Simulation summary

amorphous phase of GeSe, reaction Ge-Se + CH3OH → Ge-OCH3 + H-Se of one molecule with one Ge-Se bond, at one 2.36 Å bond picked for a low transition state, with the attacked Ge bonded to 4 Se, and the leaving Se to 2 Ge at an angle of 97° to the bond, in the product / r2SCAN+rVV10 (remark: a learned potential made the glass) / partial charge of the attacked germanium from Bader analysis: 1.31 e / net Bader charge on the departing Se: -0.14 e / Bader charge q of the O from the incoming molecule: -1.17 e / transferred-H Bader charge: -0.10 e
Ag transport along the (10-11)/[1-210] symmetric tilt grain boundary in hexagonal close-packed Ru / DFT-PBEsol (remark: the same calculation in r2SCAN missed its lab check) / activation energy for migration of the Ag–vacancy pair on Ru sites along [1-210]: 2.22 eV / activation energy for migration of the Ag–vacancy pair on Ru sites along [10-1-2]: 2.88 eV
clean α-Al2O3(0001) surface, band of the Mo-O stretch of O bonded to two Al and Mo (mixed with the skeletal bend at Al bonded to six O; one mode per cell) at the reacting site after the step MoF6 → MoF5* + F*, 1.4 nm² cell / rev-vdW-DF2 (remark: such values missed their lab check in r2SCAN+rVV10; the product may have lower forms) / harmonic frequency: 773 cm-1
the reaction Ta(CH3OH)(CH3O)3(NH2)* → Ta(CH3O)3(NH2)* + CH3OH* on N-terminated ε-TaN(10-11) / rev-vdW-DF2 (remark: this method missed its lab check) / transition-state energy relative to the adsorbed reactant: 0.44 eV